Calculated properties

When a surface Ru atom (bonded to 9 Ru, and to F of the adsorbate; level with the adsorbate-free surface's top heavy atom; one of 8 alike) beside the adsorbed product of the step WF5* → WF4* + F* (earlier: WF6 dissociates at its bond to F) on bare Ru(0001) (coverage 0.99 per nm²) is calculated with r²SCAN ΔSCF on r²SCAN+rVV10 geometries (remark: its lab check passed, but had no case like this; the product may have lower forms), the core-level Ru 3d5/2 binding energy (from the Fermi level, calibrated to one measured line) is 279.74 eV, the core-level Ru 3d5/2 binding-energy shift (relative to the substrate's own line) is -0.25 eV, the initial-state part of the Ru 3d5/2 shift (relative to the substrate's own line) is -0.19 eV and the final-state (screening) part of the Ru 3d5/2 shift (relative to the substrate's own line) is -0.06 eV.